Computed values

Compound  Space group  Case  Theory  Remark  Result
MgCdS2  R3m, #160  +0.75% biaxial strain parallel to (0001)  CHGNet 0.3.0 (machine-learned potential)  -  energy difference ΔE with respect to the unstrained lattice 0.381 meV/atom; mean in-plane stress σ∥ (positive = tensile) 0.376 GPa
Pb3SnS4  C2/m, #12  (001) plane strained biaxially by +1.5%, remaining dimensions unchanged  PBEsol  -  energy difference ΔE with respect to the unstrained lattice 4.858 meV/atom; mean in-plane stress σ∥ (positive = tensile) 1.981 GPa
CsOsF6 (cesium hexafluoroosmate(V))  R-3m, #166  shear strain of +3.6% between the [1-100] and [11-20] directions  MACE-MPA-0 (machine-learned potential)  -  energy difference ΔE with respect to the unstrained lattice 0.646 meV/atom; τ_shear 0.269 GPa
Ga6P2AsSb3  P3m1, #156  ε = +3.6% along [0001], all other strain components zero  PET-MAD-S 1.6 (machine-learned potential)  -  energy difference ΔE with respect to the unstrained lattice 11.74 meV/atom; longitudinal stress in uniaxial tension (+) or compression (−) 4.091 GPa
TaNO  C2/m, #12  ε = -4.5% along [001], all other strain components zero  r2SCAN  -  energy difference ΔE with respect to the unstrained lattice 40.27 meV/atom; longitudinal stress in uniaxial tension (+) or compression (−) -22.03 GPa
Cd2SiS4  I-42m, #121  uniaxial [100] strain of +3%  PET-OMat-S (machine-learned potential)  -  energy difference ΔE with respect to the unstrained lattice 2.009 meV/atom; longitudinal stress in uniaxial tension (+) or compression (−) 0.874 GPa
Ba4N2HI  R-3m, #166  uniaxial [0001] strain of +0.75%  PBEsol  -  energy difference ΔE with respect to the unstrained lattice 0.245 meV/atom; longitudinal stress in uniaxial tension (+) or compression (−) 0.393 GPa
CdPtSn2O6  Cmmm, #65  uniaxial [001] strain of -1.5%  HSE06  -  energy difference ΔE with respect to the unstrained lattice 2.361 meV/atom; longitudinal stress in uniaxial tension (+) or compression (−) -4.020 GPa
Cs2HfCl4Br2  C2/m, #12  +2% biaxial strain parallel to (100)  r2SCAN  -  energy difference ΔE with respect to the unstrained lattice 1.794 meV/atom; mean in-plane stress σ∥ (positive = tensile) 0.398 GPa
Ba2WO5  Pnma  +3.6% uniaxial strain along [100]  r2SCAN  -  energy difference ΔE with respect to the unstrained lattice 5.364 meV/atom; longitudinal stress in uniaxial tension (+) or compression (−) 2.647 GPa
tetragonal calcium tungstate  -  uniaxial [001] strain of +2%  mBEEF  -  energy difference ΔE with respect to the unstrained lattice 1.581 meV/atom; longitudinal stress in uniaxial tension (+) or compression (−) 1.873 GPa
Zr6PtSb2  P-62m, #189  +3.6% biaxial strain parallel to (11-20)  SevenNet-l3i5 (machine-learned potential)  -  energy difference ΔE with respect to the unstrained lattice 18.39 meV/atom; mean in-plane stress σ∥ (positive = tensile) 3.567 GPa
ZnO (zinc oxide)  I4cm, #108  -3% biaxial strain parallel to (110)  r2SCAN  -  energy difference ΔE with respect to the unstrained lattice 18.18 meV/atom; mean in-plane stress σ∥ (positive = tensile) -7.268 GPa
MgZnO2  P4/nmm, #129  uniaxial [100] strain of +1.5%  PET-OMAD-S (machine-learned potential)  -  energy difference ΔE with respect to the unstrained lattice 1.677 meV/atom; longitudinal stress in uniaxial tension (+) or compression (−) 3.660 GPa
L12 Pt3Ni  Pm-3m, #221  shear strain of +2.25% between the [110] and [001] directions  MACE-MPA-0 (machine-learned potential)  -  energy difference ΔE with respect to the unstrained lattice 2.195 meV/atom; τ_shear 2.138 GPa
D022 tantalum trialuminide  -  shear strain of +0.75% between the [100] and [001] directions  EAM (force field)  -  energy difference ΔE with respect to the unstrained lattice 0.099 meV/atom; τ_shear 0.251 GPa
ScInN2  R-3m, #166  +0.8% biaxial strain parallel to (0001)  PBEsol  -  energy difference ΔE with respect to the unstrained lattice 2.005 meV/atom; mean in-plane stress σ∥ (positive = tensile) 3.420 GPa
monoclinic nickel diphosphide  -  +1.5% biaxial strain parallel to (010)  r2SCAN  -  energy difference ΔE with respect to the unstrained lattice 5.240 meV/atom; mean in-plane stress σ∥ (positive = tensile) 3.887 GPa
GeSb2Te4 (GST124)  R3m, #160  shear strain of +1.5% between the [1-100] and [0001] directions  r²SCAN+rVV10  -  energy difference ΔE with respect to the unstrained lattice 0.310 meV/atom; τ_shear 0.223 GPa
ScGaAlN3  P3m1, #156  (0001) plane strained biaxially by +1.5%, remaining dimensions unchanged  TM  -  energy difference ΔE with respect to the unstrained lattice 7.111 meV/atom; mean in-plane stress σ∥ (positive = tensile) 8.164 GPa
MgCO3 (magnesium carbonate)  P321, #150  uniaxial [0001] strain of +1%  PBEsol  -  energy difference ΔE with respect to the unstrained lattice 0.326 meV/atom; longitudinal stress in uniaxial tension (+) or compression (−) 1.405 GPa
ZnCdSSe  Cm, #8  -0.5% biaxial strain parallel to (001)  r2SCAN  -  energy difference ΔE with respect to the unstrained lattice 0.313 meV/atom; mean in-plane stress σ∥ (positive = tensile) -0.423 GPa
In3AlP2As2  Amm2, #38  uniaxial [001] strain of +1.5%  r2SCAN  -  energy difference ΔE with respect to the unstrained lattice 1.131 meV/atom; longitudinal stress in uniaxial tension (+) or compression (−) 0.959 GPa
CoNi5  P4/mmm, #123  uniaxial [110] strain of -1.6%  HSE03  doubtful: this method may have relaxed the cell to another structure than the given one  energy difference ΔE with respect to the unstrained lattice 0.959 meV/atom; longitudinal stress in uniaxial tension (+) or compression (−) -1.557 GPa